- monoclinic AlSbO4 (P2/c, No. 13), interstitial F: the study of a defect (r2SCAN, against HSE06's band edges) ΔE_f of the defect at midgap under optimal growth conditions for its formation 4.96 eV, interstitial incorporation energy of fluorine from its elemental phase, with the Fermi level at the centre of the band gap 2.18 eV
- cubic FeNbSb (F-43m, No. 216), elements: Fe and Nb: DFT-r2SCAN ΔE for the lowest-energy Fe↔Nb site swap 4.01 eV
- tetragonal HgPd2Zr6 (I4/mmm, No. 139): DFT-r2SCAN V/N 20.8 Å3/atom
- orthorhombic ordered Hf0.5Zr0.5O2 (P212121, No. 19): DFT-r2SCAN bulk modulus B 233 GPa
- cubic Pt2Y2O7 (Fd-3m, No. 227): DFT-r2SCAN V/N 12.0 Å3/atom
- cubic MoK3F6 (Ia-3, No. 206), (111) surface plane: DFT-r2SCAN surface formation energy 0.37 J/m²
- tetragonal InAcTe (P4/nmm, No. 129): DFT-PBEsol shear modulus G 18 GPa, Young's modulus of elasticity 48 GPa
- rhombohedral Ta7Li4PoO22 (R-3, No. 148): DFT-r2SCAN V/N 12.3 Å3/atom
- rhombohedral Ga2MgGeO6 (R3, No. 146): PBE0 theoretical minimum direct energy gap 5.76 eV, theoretical band-gap energy (incl. SOC) 5.59 eV, density 5.76 g/cc
- orthorhombic CdLu2Se4 (Pnma, No. 62), (100) surface plane: r2SCAN+rVV10 surface formation energy 0.73 J/m²
- Fe2NiSb2 (C2/m): DFT-r2SCAN shear modulus G 42 GPa, Young's modulus of elasticity 109 GPa
- tetragonal WTl2O6 (P42/mnm, No. 136): DFT-r2SCAN shear modulus G 49.6 GPa, Young's modulus of elasticity 135 GPa
- tetragonal CdBe3Po4 (I-42m, No. 121): r2SCAN+rVV10 magnetic moment per atom 0.00 μ_B/atom
- triclinic AlFe4CoCs4Ge6O24 (P-1, No. 2): r2SCAN+U (remark: the magnetic order is undecided) magnetic moment per atom 0.15 μ_B/atom
- trigonal TlZr3C2Sb (P3m1, No. 156): DFT-r2SCAN V/N 18.2 Å3/atom
- stannite CdCu2GeSe4: the study of doping limits (r2SCAN, against HSE06's band edges) n-type doping limit below the conduction band minimum 0.15 eV, E_pin(p-type) − E_VBM 0.11 eV
- KNaBaCu4O8 (Amm2): r2SCAN+U density 4.41 g/cc, E_hull (compound itself excluded from the hull) 21 meV/atom
- orthorhombic Co5Fe (Cmmm, No. 65): DFT-r2SCAN largest atom-resolved magnetic moment 2.99 μ_B, spontaneous magnetization 2.17 T, magnitude of the spin polarisation of the Fermi-level density of states 65 %, ferromagnetic stabilization energy relative to the lowest competing magnetic order 100 meV per magnetic atom
- tetragonal TaAlO4 (I41md, No. 109): DFT-r2SCAN self-trapping energy E_ST for electrons 0.26 eV, electron polaron level depth (E_CBM − ε_pol) 1.23 eV
- tetragonal LiAsN2 (I-42d, No. 122), (110) surface plane, against: water: band alignment (HSE06, as a correction to r2SCAN+rVV10) (remark: a learned potential puts a cut that couldn't be used 0.29 J/m² lower) HSE06 driving force for photocatalytic H₂ evolution at pH 7 1.64 eV, E(O₂/H₂O) − E_V (HSE06, pH 7) 2.21 eV, HSE06 limiting driving force for water splitting at pH 7 on the most stable surface 1.64 eV
- monoclinic Ti3In2O7 (P21/m, No. 11): rev-vdW-DF2 theoretical energy gap 1.04 eV
- LaTh (P4/mmm): DFT-r2SCAN V/N 33.6 Å3/atom
- tetragonal AlNaSi (P4/nmm, No. 129), (001) surface plane: DFT-r2SCAN surface formation energy 0.27 J/m²
- trigonal ordered Ga2Ge0.5Si0.5Te2 (P3m1, No. 156): r2SCAN+rVV10 shear modulus G 21 GPa, Young's modulus of elasticity 51 GPa